DFT results

At the PET-OMAD-S+D3(BJ) (machine-learned potential) level, Ga5P2AsSb2 (I-4m2, No. 119) shows a formation energy per atom of -0.19 eV atom⁻¹. According to SevenNet-0 (machine-learned potential), TaPd7 (Fm-3m, No. 225) has a formation energy per atom of -0.28 eV atom⁻¹. At the hybrid DFT (HSE06) level, Y4SeTe2 (R-3m, No. 166) shows a formation energy per atom of -1.43 eV atom⁻¹. According to mBEEF, Y4ScSb5 (I4/m, No. 87) (remark: doubtful: it includes the strain energy of another functional's geometry) has a formation energy per atom of -1.23 eV atom⁻¹. According to rev-vdW-DF2, Pt2PdMn3 (P3m1, No. 156) (moments aligned ferromagnetically) (remark: doubtful: it includes the strain energy of another functional's geometry) has a formation energy per atom of 0.05 eV atom⁻¹. According to r²SCAN-L, InYPd5AsP (P4mm, No. 99) (remark: doubtful: it includes the strain energy of another functional's geometry) has a formation energy per atom of -0.71 eV atom⁻¹. At the DFT-PBEsol level, LaSi4C4 (P-6m2, No. 187) shows a formation energy per atom of 0.25 eV atom⁻¹. At the DFT-PBEsol level, Au3PO4 (P-43m, No. 215) (remark: doubtful: two programs disagree under PBEsol) shows a formation energy per atom of -0.54 eV atom⁻¹.